We ran r²SCAN+rVV10 on a manganese atom occupying a molybdenum lattice site (MnMo) in Mo2GaC MAX phase (space group P63/mmc) (1/16 substitution) (remark: doubtful: it includes the strain energy of another functional's geometry) and found that its substitution energy is -0.2 eV.

We ran PET-OMat-S (machine-learned potential) on a gallium atom occupying an indium lattice site (GaIn) (site 4 of 4) in trigonal In2BAs3 (space group P3m1) (1/16 substitution) and found that its substitution energy is -0.5 eV.

We ran HSE06+D3(BJ) on a germanium atom occupying an antimony lattice site (GeSb) (site 3 of 4) in triclinic Sb2S3 (antimony trisulfide) (space group P-1) (1/16 substitution) (remark: doubtful: it includes the strain energy of another functional's geometry) and found that its substitution energy is 1.1 eV.

We ran PET-OMat-S (machine-learned potential) on a platinum atom occupying a silicon lattice site (PtSi) in hexagonal chromium disilicide (1/18 substitution) and found that its substitution energy is 0.7 eV.

When a tellurium atom occupying a titanium lattice site (TeTi) (site 1 of 2) in rhombohedral lanthanum titanium oxide (La4Ti3O12) (space group R-3) (1/6 substitution) is calculated with r²SCAN+D3(BJ)-ATM, the substitution energy is 9.0 eV.

When an antimony atom occupying a magnesium lattice site (SbMg) in beta-NaFeO2-type magnesium silicon nitride (1/8 substitution) is calculated with HSE, the substitution energy is 6.9 eV.

We ran HSE on Si substituting for Ge in Sc8Ge3BiTe4 (space group R-3m) (1 in 6) and found that its substitution energy is 0.4 eV.

When a molybdenum atom occupying a zirconium lattice site (MoZr) in hexagonal zirconium sulfide (Zr2S) (space group P63/mmc) (1/16 substitution) is calculated with PET-OMat-S (machine-learned potential), the substitution energy is 1.8 eV.

We ran HSE on a tin atom occupying an indium lattice site (SnIn) in orthorhombic zirconium indium carbide (Zr3InC) (space group Cmcm) (1/6 substitution) and found that its substitution energy is -0.7 eV.

We ran OFR2 on an indium atom occupying a chromium lattice site (InCr) (site 2 of 2) in trigonal titanium chromium nitride (TiCrN2) (space group P-3m1) (1/12 substitution) (remark: not the ground state; doubtful: it includes the strain energy of another functional's geometry) and found that its substitution energy is 2.1 eV.

We ran SOGGA on an arsenic atom occupying an antimony lattice site (AsSb) in trigonal Hf4Bi2SbP (space group P-3m1) (1/4 substitution) (remark: doubtful: it includes the strain energy of another functional's geometry) and found that its substitution energy is -1.6 eV.

We ran HSE on Li substituting for Au in MgAu2Sn (space group P4/mmm) (1 in 16) and found that its substitution energy is -0.3 eV.

We ran r²SCAN on Sb substituting for Te (site 1 of 3) in WMoSTe3 (space group Cm) (1 in 12) (remark: doubtful: it includes the strain energy of another functional's geometry) and found that its substitution energy is 1.2 eV.

When a rubidium atom occupying a cesium lattice site (RbCs) (site 1 of 2) in tetragonal cesium rhenium oxide (Cs3ReO4) (space group I-42m) (1/12 substitution) is calculated with rSCAN (remark: doubtful: it includes the strain energy of another functional's geometry), the substitution energy is 0.1 eV.

We ran GGA-PBEsol on an antimony atom occupying a silicon lattice site (SbSi) (next to 6 Ni, 1 Ru and 6 Si) in rhombohedral ruthenium nickel silicide (RuNi3Si4) (space group R3) (1/16 substitution) and found that its substitution energy is 2.3 eV.

When a cerium atom occupying a titanium lattice site (CeTi) in cubic Ti-Sn compound Ti3Sn (space group Pm-3m) (1/24 substitution) is calculated with HSE, the substitution energy is 0.5 eV.

When a bromine atom occupying a tellurium lattice site (BrTe) (site 1 of 3) in trigonal Hg2SeTe (space group P3m1) (1/9 substitution) is calculated with PET-OMAD-S+D3(BJ) (machine-learned potential), the substitution energy is -0.8 eV.

When a manganese atom occupying an antimony lattice site (MnSb) in alpha-antimony telluride (1/14 substitution) is calculated with rVV10, the substitution energy is 0.4 eV.

When Cl substituting for P in Ba4GeP (space group P4/mmm) (1 in 4) is calculated with GGA-PBEsol, the substitution energy is -0.7 eV.

When an indium atom occupying a gold lattice site (InAu) in A15 Zr3Au (space group Pm-3n) (1/8 substitution) is calculated with WC (remark: doubtful: it includes the strain energy of another functional's geometry), the substitution energy is 0.4 eV.

We ran TM on Pb substituting for In (12-fold site) in BaPt4In6 (space group P-6m2) (1 in 18) (remark: doubtful: it includes the strain energy of another functional's geometry) and found that its substitution energy is 0.6 eV.

When Au substituting for Ni in VNi (space group P4/nmm) (1 in 16) is calculated with r²SCAN+rVV10, the substitution energy is 0.7 eV.

We ran r²SCAN+SOC on I substituting for Cl (site 2 of 4) in Sc5CCl8 (space group C2/m) (1 in 16) (remark: doubtful: it includes the strain energy of another functional's geometry) and found that its substitution energy is 1.6 eV.

When a chlorine atom occupying a sulfur lattice site (ClS) (site 6 of 6) in triclinic Mo3ReS6Te2 (space group P1) (1/12 substitution) is calculated with PET-OMAD-S (machine-learned potential) (remark: doubtful: it includes the strain energy of another functional's geometry), the substitution energy is 0.8 eV.